First-principles data

La₂Y₂N₃F₃ in Pm, No. 6, Sr incorporated on the La sublattice (Sr_La) (next to 4 F and 3 N), 25% Sr substitution / DFT (PBEsol) (remark: doubtful) / total magnetization of the cell 0.114 Bohr magnetons / highest spin magnetic moment among all atomic sites 0.029 Bohr magnetons
tetragonal GeO₂(001) slab, 7.3 Å thick / DFT (PBEsol) / E_vac − E_CBM 6.6 eV